Calculated properties

We ran DFT-HSE06 on Sb₂Te₃ (space group P6₃mc) and found that its calculated Eg^dir is 0.49 eV.
We ran DFT-HSE06 on Cs2CuNbTe4 (space group Fddd) and found that its calculated Eg^dir is 1.96 eV and its bandgap calculated with spin–orbit coupling (SOC) is 1.75 eV.
We ran HSEsol on MgSeO4 (space group Cmcm) and found that its calculated Eg^dir is 5.62 eV, its ρ_calc is 3.89 g/cm3 and its E_hull (compound itself excluded from the hull) is -75 meV/atom.
We ran HSEsol on SrZn(CN₂)₂ (space group Ccce) and found that its calculated Eg^dir is 5.04 eV, its bandgap calculated with spin–orbit coupling (SOC) is 4.86 eV, its ρ_calc is 3.88 g/cm3 and its E_hull (compound itself excluded from the hull) is 45 meV/atom.
We ran DFT-HSE06 on β-PtO2 (space group Pnnm) and found that its calculated Eg^dir is 2.19 eV.
When ScAlN2 (space group R-3m) is calculated with DFT-HSE06, the calculated Eg^dir is 3.87 eV.
When ScSb (space group F4̄3m) is calculated with HSE06+D3, the calculated Eg^dir is 2.09 eV, the bandgap calculated with spin–orbit coupling (SOC) is 1.92 eV, the ρ_calc is 4.07 g/cm3 and the E_hull (compound itself excluded from the hull) is 694 meV/atom.
When Rb₂Tl₂PbO₆ (space group C2/m) is calculated with DFT-HSE06, the calculated Eg^dir is 2.16 eV and the bandgap calculated with spin–orbit coupling (SOC) is 2.15 eV.